When La3Rh4Ge4 (Immm) is measured, the density is 8.32 g/cm³ (U3Ni4Si4 type). Within r2SCAN meta-GGA, La3Rh4Ge4 (No. 71) is found to have a mass per unit volume of 8.23 g/cm3, a formation energy ΔE_cp relative to the most competing phases of -17 meV/atom, an E_coh of 5.45 eV per atom and an electronic DOS g(E_F) of 0.48 per eV per atom.

In experiments on BaBrF (P4/nmm), the density is 4.96 g/cm³ (291 K). Within r2SCAN+rVV10, matlockite-type barium bromide fluoride (No. 129) (nonmagnetic calculation) is found to have a mass per unit volume of 5.23 g/cm3 and an E_coh of 4.99 eV per atom.

In experiments on Ti3P (P42/n), the density is 4.624 g/cm³ (X-ray). Ti3P (Cmcm) was studied in r2SCAN meta-GGA, where its mass per unit volume equals 4.69 g/cm3, its formation energy ΔE_cp relative to the most competing phases equals 30 meV/atom, its E_coh equals 5.26 eV per atom and its electronic DOS g(E_F) equals 0.77 per eV per atom.

Within r2SCAN+U, nickel orthotitanate (Ni2TiO4) (No. 227) is found to have a mass per unit volume of 5.23 g/cm3 and a formation energy ΔE_cp relative to the most competing phases of 3 meV/atom.

Within r2SCAN meta-GGA, epsilon-Ag2V4O11 (C2/m) is found to have a mass per unit volume of 4.86 g/cm3, a formation energy ΔE_cp relative to the most competing phases of 4 meV/atom and an E_coh of 5.37 eV per atom.

Within r2SCAN meta-GGA, Pt7Sb (No. 225) is found to have a mass per unit volume of 19.40 g/cm3, a formation energy ΔE_cp relative to the most competing phases of 34 meV/atom, an E_coh of 5.39 eV per atom and an electronic DOS g(E_F) of 1.17 per eV per atom.

Measurements on MoC (P-6m2) find a density of 8.65 g/cm³ (γ, hexagonal). gamma-MoC (P-6m2) was studied in r2SCAN meta-GGA, where its mass per unit volume equals 8.67 g/cm3, its formation energy ΔE_cp relative to the most competing phases equals -59 meV/atom, its E_coh equals 6.78 eV per atom and its electronic DOS g(E_F) equals 0.19 per eV per atom.

ScGaO3 (No. 185) was studied in r2SCAN+rVV10, where its mass per unit volume equals 5.01 g/cm3, its formation energy ΔE_cp relative to the most competing phases equals -4 meV/atom and its E_coh equals 6.19 eV per atom.

Y3Zn7Ga4 (No. 12) was studied in r2SCAN meta-GGA, where its mass per unit volume equals 6.72 g/cm3, its formation energy ΔE_cp relative to the most competing phases equals 18 meV/atom, its E_coh equals 2.92 eV per atom and its electronic DOS g(E_F) equals 0.25 per eV per atom.

Within r2SCAN meta-GGA, Ti5NbIr6 (No. 71) is found to have a mass per unit volume of 13.72 g/cm3, a formation energy ΔE_cp relative to the most competing phases of -21 meV/atom, an E_coh of 6.96 eV per atom and an electronic DOS g(E_F) of 0.49 per eV per atom.

Within r2SCAN meta-GGA, FeCo5Ga4 (No. 166) is found to have a mass per unit volume of 9.01 g/cm3, a formation energy ΔE_cp relative to the most competing phases of 13 meV/atom, an E_coh of 4.17 eV per atom and an electronic DOS g(E_F) of 0.29 per eV per atom.

PrNi3Ge2 (No. 191) was studied in r2SCAN meta-GGA, where its mass per unit volume equals 8.26 g/cm3, its formation energy ΔE_cp relative to the most competing phases equals 111 meV/atom and its electronic DOS g(E_F) equals 0.63 per eV per atom.